First-principles data

formula, symmetry, system, functional, remark, result, expt.
Pt5Rh6Ta, Cmmm, "neutral Rh vacancy (next to 7 Pt, 4 Rh and 1 Ta), 36-atom cell, from the pure elements", PBEsol, -, E_f 1.9 eV, -
CsMnVCl6, P312, "(11-20) surface, 9.5 Å film", r²SCAN+rVV10, -, magnetic moment per atom 0.8 μB/atom, -
trirutile VTa2O6, -, "F incorporated on the O sublattice (site 2 of 2), 1 in 24", PBEsol+DMFT, not the ground state, largest long-lived d-shell local moment in the paramagnetic state 2.926 μ_B; largest unscreened (instantaneous) d-shell local moment 3.039 μ_B, -
Zn4Pd5Pt4, I4/m, -, HSE06, -, electronic density of states near the Fermi level (within about 0.4 eV) 0.437 states/eV per atom, -
Nb2TiSnS8, C2, "Bi incorporated on the Sn sublattice, 1 in 4", GFN1-xTB (tight binding), -, electronic density of states near the Fermi level (within about 0.4 eV) 1.083 states/eV per atom, -
AlWTi2(110) surface, P4/mmm, 9.1 Å film, LDA, -, work function Φ 4.8 eV, -
ordered W0.25Mo0.75Se1.25Te0.75, Pm, -, HSE06, -, calculated max. energy gap near E_F 1.240 eV; calculated E_gap (HOMO-LUMO) 1.240 eV, -
ZrIrPtZn, I-4m2, "Hf substituting for Zr, 1 in 8", r²SCAN, -, "lattice constant a 4.141 Å; cell length c 7.412 Å; doped-site bond distance d_avg, averaged over the 12 nearest neighbours 2.818 Å; relative change in volume per atom -0.208 %", -
BaCoTe2O8, C2/m, "(100) surface, 12.7 Å film", r²SCAN, -, average nearest-neighbor distance 1.884 Å; distance between the top and bottom atomic planes of the slab 11.78 Å; smallest interatomic separation 1.597 Å, -
ordered W0.5Mo0.5S2, Cmm2, -, r²SCAN+D3(BJ), -, lattice constant a 3.176 Å; b 12.54 Å; cell length c 5.482 Å; crystal density 6.205 g/cc; average nearest-neighbor distance 2.399 Å; average layer spacing d_avg 6.272 Å, -
NiTiZr2, P4mm, -, HSE06, doubtful: it includes the strain energy of another functional's geometry, formation enthalpy -0.1 eV atom⁻¹, -
AlTi3C, Pm-3m, -, PBEsol+SOC, -, electronic density of states near the Fermi level (within about 0.4 eV) 0.688 states/eV per atom, -
CoTi(001) surface, Cmcm, 4.0 Å film, r²SCAN, -, average nearest-neighbor distance 2.333 Å; distance between the top and bottom atomic planes of the slab 2.324 Å; smallest interatomic separation 2.286 Å, -
Al3In2ScN6, Cm, "neutral Al antisite on the In site (site 1 of 2), 36-atom cell, from the pure elements", HSE06, doubtful: it includes the strain energy of another functional's geometry, E_f -3.0 eV, -
La8Ge5As, I-4, "neutral As-on-Ge antisite (site 1 of 2), 28-atom cell", r²SCAN+SOC, -, electronic density of states near the Fermi level (within about 0.4 eV) 0.677 states/eV per atom, -
Ni2PtRh(110) surface, P4mm, 5.7 Å film, PBEsol, -, surface energy σ 2.5 J/m^2, -
Sn2Sc3Zr3, Fmmm, -, PET-MAD-S 1.6 (machine-learned potential), -, transverse sound velocity v_t of the polycrystalline aggregate 2.436 km/s; elastic Debye temperature θ_D 287.7 K, -
ordered Hf0.5Ti0.5MoN2(010) surface, C2/m, 4.3 Å film, PET-OMat-S (machine-learned potential), -, surface energy σ 2.0 J/m^2, -
In3Ni2(11-20) surface, P-3m1, 6.5 Å film, PBEsol, -, work function Φ 4.4 eV, -
Sb2S3, P2_1/m, "2D slab, 2 layers", r²SCAN+D3(BJ), -, calculated VBM–CBM gap 1.3 eV, "bulk Sb2S3 (Pnma): band gap 1.63 eV (300 K, direct)"
ordered Cd0.2Zn0.8Se0.4Te0.6(010) surface, Cm, 4.2 Å film, PBEsol, -, calculated VBM–CBM gap 2.3 eV, -
Ti3Ru2Au, P4/mmm, "(110) surface, 8.6 Å film", r²SCAN, -, work function Φ 4.5 eV, -
Al2Zn4Ag3, C2/m, "Cu incorporated on the Ag sublattice (next to 2 Ag, 4 Al and 6 Zn), 1 in 12", r²SCAN, "doubtful: the k-mesh, or the interpolation on it, may be too coarse", lattice constant a 12.02 Å; b 3.927 Å; cell length c 6.176 Å, -
WNbGeSi3, P4mm, -, PBEsol, -, electronic density of states near the Fermi level (within about 0.4 eV) 0.254 states/eV per atom, -
CoFe2Mn2, Fmmm, -, MEAM (force field), -, volume per atom 12 A^3/atom, -
Sc6PAs5, C2/m, -, PBEsol, -, frequency of the lowest Γ-point optical mode (negative values denote imaginary frequencies) 119.0 cm⁻¹, -
Sr4Mg3, I4/mmm, "(110) surface, 8.6 Å film", LDA, -, work function Φ 2.9 eV, -
Pd4Hf3Mg, P4/mmm, "neutral Hf vacancy (site 3 of 3), 32-atom cell, from the pure elements", LDA, doubtful: it includes the strain energy of another functional's geometry, E_f 2.1 eV, -
A15 AlV3, -, "In incorporated on the Al sublattice, 1 in 8", r²SCAN, -, "lattice constant a 4.805 Å; doped-site bond distance d_avg, averaged over the 12 nearest neighbours 2.785 Å; relative change in volume per atom 1.434 %", -
Al3Fe4Si(110) surface, P4/mmm, 4.0 Å film, HSE06, -, magnetic moment per atom 1.3 μB/atom, -
Mg2InAl3O8, C2/m, "neutral Al vacancy (6-fold site), 28-atom cell", HSE06, -, calculated max. energy gap near E_F 3.486 eV; calculated E_gap (HOMO-LUMO) 0.676 eV; cell spin magnetic moment 3 μ_B; max. atomic spin moment m_s 0.656 μ_B, -
YMg4Ca5, P4/mmm, -, r²SCAN+SOC, -, electronic density of states near the Fermi level (within about 0.2 eV) 1.031 states/eV per atom, -